{"compound": "a shorted capacitor of polar (Pca21) Hf0.5Zr0.5O2 (001) between Mo(110) electrodes", "system": "8 cation planes thick, ordered alloy, bcc Mo strained to fit the film, abrupt single-domain model, polarization counted from cubic fluorite, with 1/2 O removed and 1/2 N added for each outermost cation at its top interface, polarized away from the top interface", "method": "TASK on r²SCAN+rVV10 geometries", "remark": "not checked against measurements", "internal electric field along the film normal (positive along the polarization) [MV/cm]": 0.5}
{"compound": "wurtzite-phase AlN (0001) layer between two grounded Ti-terminated TiN (111) contacts", "system": "8 cation planes thick, rock-salt TiN strained to fit the film, abrupt single-domain model, with 1/3 N added for each outermost cation at its top interface, polarized away from the top interface", "method": "r²SCAN+rVV10", "remark": "not checked against measurements", "internal electric field along the film normal (positive along the polarization) [MV/cm]": -2.7}
{"compound": "wurtzite-phase GaN (0001) layer between two grounded V-terminated VN (111) contacts", "system": "film: 8 cation layers, single domain, electrodes: rock-salt VN strained to film", "method": "r²SCAN+rVV10", "remark": "not checked against measurements; an interface reacted; carriers spilled into the film in r2SCAN+rVV10, so barriers and fields reflect a pinned band edge, not the interface", "internal electric field along the film normal (positive along the polarization) [MV/cm]": 12.2}
{"compound": "wurtzite AlN(0001) capacitor with short-circuited Pt(111) electrodes", "system": "8 cation planes thick, fcc Pt strained to fit the film, abrupt single-domain model, with 1/3 N removed for each outermost cation at its top interface, polarized toward the top interface", "method": "LDA on r²SCAN+rVV10 geometries", "remark": "not checked against measurements; an electrode reconstructed", "internal electric field along the film normal (positive along the polarization) [MV/cm]": -10.6}